Formula	Symmetry	Case	Theory	Remark	Result
CsAgMgTe2	I-4m2	-	DFT-r2SCAN	-	static dielectric constant ε0 9.6
CaRuO4F	C2/m	-	DFT (LDA)	-	V/N 15.8 A^3/atom
CsLiZnO2	I-4m2	-	MACE-MPA-0+D3(BJ) (machine-learned potential)	-	minimum optical phonon frequency ω_min at the Γ point (imaginary modes negative) 57.88 1/cm
CuSiAsTe	R3m	-	SevenNet-0 (machine-learned potential)	-	V/N 23.8 A^3/atom
MgRuCuSi	F-43m	-	SevenNet-0 (machine-learned potential)	-	speed of sound (longitudinal, polycrystalline) 5.513 km s⁻¹; transverse sound velocity vt of the polycrystalline aggregate 1.928 km s⁻¹; Debye temperature ΘD from the average sound velocity 276.2 K
gallium suboxide	P6_3mc	-	DFT-r2SCAN	-	V/N 16.5 A^3/atom
KMg4Sb3	P4/mmm	at 2 GPa	DFT-r2SCAN	without LO-TO splitting	highest Γ-point phonon frequency 290 1/cm
AgAu5In2	I4/mmm	-	DFT-HSE06	doubtful: it relaxed to a cell whose proportions differ from the given one's by over 8%	calculated band gap Eg 0.00 eV
YBiCu2O4	P-6m2	2/2 superlattice	DFT-HSE06	-	calculated band gap Eg 1.89 eV
C11b Zr2Pd	-	under +3% shear between [110] and [001]	EAM (force field)	without LO-TO splitting	highest Γ-point phonon frequency 185 1/cm
rutile vanadium dioxide	P4_2/mnm	-	MS2	-	density of states within about 0.2 eV of the Fermi energy 0.367 states/eV per atom; spin polarization near the Fermi level 100 %; maximum site-projected spin moment 1.098 μ_B
KVCl6	F-43m	-	DFT-PBEsol	doubtful	orientationally averaged effective hole mass (harmonic average) 1.502 m₀
D022 TaAl3	I4/mmm	-	MACE-MPA-0 (machine-learned potential)	-	minimum optical phonon frequency ω_min at the Γ point (imaginary modes negative) 176.0 1/cm
Al2SnSi3O11	P1	-	rVV10	-	incompressibility 55 GPa
ε1-copper germanide	Pmmn	-0.5% uniaxial strain parallel to [001]	MACE-MPA-0 (machine-learned potential)	without LO-TO splitting	highest Γ-point phonon frequency 210 1/cm
K5H4F	C2/m	-	DFT-HSE06	-	ΔEf -0.73 eV per atom
MoAl	Pmma	-	DFT-r2SCAN	-	V/N 15.2 A^3/atom
Lu2TeS	R-3m	-	DFT-PBEsol	-	density of states within about 0.2 eV of the Fermi energy 0.349 states/eV per atom; average Fermi velocity 3.954 10⁵ m/s; G_Hill 38.07 GPa; polycrystalline Young's modulus (Hill) 99.70 GPa; c11 133.3 GPa; c12 59.41 GPa
CaNi2Al	R-3m	lattice parameters set to CaNi2Ga values	DFT-HSE06	-	calculated band gap Eg 0.00 eV
WAlO4	Cmmm	-	DFT-r2SCAN	-	density of states within about 0.2 eV of the Fermi energy 0.155 states/eV per atom; energy relative to the C2/m phase 47.84 meV per atom
Ga3AlN2As2	Cm	-	DFT-PBEsol	-	V/N 16.1 A^3/atom
Ba2Sn3O8	C2/m	-0.75% biaxial strain in the (001) plane	DFT-PBEsol	-	V/N 16.0 A^3/atom
spinel nickel germanate	-	biaxially strained by -2% in the (001) plane	optB86b-vdW	-	calculated band gap Eg 0.63 eV
WMo7	Cmmm	-	DFT-PBEsol	-	V/N 15.4 A^3/atom